Calculated properties

Formula  Space group  System  Functional  Remark  Result
Pt2NiAg  -  (11-20) film, about 8 Å thick, with Cu for the outermost Ag  HSE06 hybrid DFT  -  density of electronic states g(E) within roughly 0.2 eV on either side of the Fermi level 0.311 states/eV per atom; spin polarisation near the Fermi level -27.40 %; maximum site-projected spin moment 1.423 μB
GaAlAsSb(010) surface  Pmc2<sub>1</sub>  t<sub>film</sub> = 7.2 Å  GGA-PBEsol  -  E<sub>vac</sub> − E<sub>VBM</sub> 4.6 eV
Sr2AuN(110) slab  P2_1/m, no. 11  8.9 Å thick  r2SCAN meta-GGA  -  γ<sub>surf</sub> 0.8 J m⁻²
GaAl<sub>3</sub>P<sub>2</sub>Sb<sub>2</sub>  Cm  Sn incorporated on the Sb sublattice (site 2 of 2), substitution level 1/12  r2SCAN meta-GGA  doubtful  substitution energy E<sub>sub</sub> 1.1 eV
LaNiAl4Ge2  R-3m  (10-10) surface, 4.7 Å film  GGA-PBEsol  -  density of electronic states g(E) within roughly 0.2 eV on either side of the Fermi level 0.527 states/eV per atom
Pd<sub>2</sub>AuIn<sub>2</sub>(100) surface  P4/mbm  t<sub>film</sub> = 3.7 Å  WC  doubtful: it includes the strain energy of another functional's geometry  γ<sub>surf</sub> 1.4 J m⁻²
ilmenite-type ZnSiO3  R-3  Sn substituting for Si, 7.14% Sn  DD-r2SCANH  -  computed widest band gap in the vicinity of the Fermi level 7.092 eV; computed E<sub>LUMO</sub> − E<sub>HOMO</sub> 7.092 eV
barium hydride nitride  P-3m1  -  RS-DDH  -  computed band-gap energy 2.6 eV